Computed values

Compound & Space group & Case & Functional & Remark & Surface energy [J/m2] \\
\hline
(100)-oriented Ti$_{7}$Rh surface & #71 & 7.7 Å thick film & HISS & doubtful: it includes the strain energy of another functional's geometry & 2.19 \\
(100)-oriented PdCo$_{2}$Ge$_{2}$ surface & #127 & 10.2 Å thick film & PET-OMat-S (machine-learned potential) & - & 1.58 \\
Mg4Pt2PdAg & R-3m & (11-20) surface, 11.2 Å film & DFT (PBEsol) & - & 1.22 \\
(10$\bar{1}$0)-oriented Ga$_{3}$Al$_{2}$SbN$_{3}$As$_{3}$ surface & #157 & 5.1 Å thick film & PET-MAD-S 1.6+D3(BJ) (machine-learned potential) & - & 0.53 \\
Zr2N2O & I4/mmm & (100) surface, 8.0 Å film & DFT-LDA & doubtful: it includes the strain energy of another functional's geometry & 1.22 \\
(110)-oriented BaCu$_{4}$P$_{2}$ surface & #12 & 7.6 Å thick film & DFT-LDA & doubtful: this method may have relaxed the cell to another structure than the given one & 1.26 \\
(100)-oriented CaScSe$_{2}$ surface & #129 & 7.9 Å thick film & vdW-DF3-opt2 & doubtful: it includes the strain energy of another functional's geometry & 0.95 \\
Ti8Nb & I4/mmm & (001) surface, 8.0 Å film & DFT (PBEsol) & - & 1.84 \\
Ge2Sb2SeTe4 & Cm & (010) surface, 5.9 Å film & DFT-LDA & doubtful: it includes the strain energy of another functional's geometry & 0.27 \\
(110)-oriented MgSc$_{2}$Ir surface & #123 & 8.8 Å thick film & PET-OMAD-S (machine-learned potential) & - & 1.13 \\
lacunar spinel V4GaSe8 & F-43m & (001) surface, 15.1 Å film & r2SCAN meta-GGA & - & 0.30 \\
(100)-oriented PdTe$_{5}$ surface & #10 & 20.3 Å thick film & r²SCAN-L & doubtful: it includes the strain energy of another functional's geometry & 0.28 \\
RhPtCu2 & R3m & (11-20) surface, 5.3 Å film & r²SCAN+SOC & doubtful: it includes the strain energy of another functional's geometry & 2.13 \\
(110)-oriented MgPd$_{2}$Ga surface & #225 & 6.5 Å thick film & r²SCAN+rVV10 & doubtful: it includes the strain energy of another functional's geometry & 1.34 \\
(0001)-oriented CdPbO$_{3}$ surface & #148 & 10.0 Å thick film & LAK & doubtful: it includes the strain energy of another functional's geometry & 0.83 \\
(010)-oriented AgMnO$_{2}$ surface & #12 & 8.6 Å thick film & DFT (PBEsol) & not the ground state & 1.01 \\
(100)-oriented Y$_{3}$Pd surface & #62 & 7.0 Å thick film & r2SCAN meta-GGA & doubtful: it includes the strain energy of another functional's geometry & 1.24 \\
HPbOI & Pnma & (010) surface, 10.4 Å film & rMS-RPBEl & doubtful: it includes the strain energy of another functional's geometry & 0.11 \\
(11$\bar{2}$0)-oriented TaMo$_{5}$ surface & #164 & 4.5 Å thick film & r2SCAN meta-GGA & - & 2.97 \\
(11$\bar{2}$0)-oriented InGa$_{2}$AlP$_{4}$ surface & #156 & 3.9 Å thick film & HSE06 hybrid DFT & - & 0.59 \\
In4GaTe5 & Immm & (010) surface, 9.2 Å film & HSE12s & doubtful: it includes the strain energy of another functional's geometry & 0.19 \\
(11$\bar{2}$0)-oriented RbNaHg$_{2}$Br$_{6}$ surface & #148 & 14.2 Å thick film & HSE06 hybrid DFT & doubtful: it includes the strain energy of another functional's geometry & 0.00 \\
MgCdSSe & Pmc21 & (010) surface, 7.2 Å film & HSE06 hybrid DFT & - & 0.33 \\
K2SrCd2O4 & C2/m & (010) surface, 5.6 Å film & DFT-LDA & doubtful: it includes the strain energy of another functional's geometry & 0.74 \\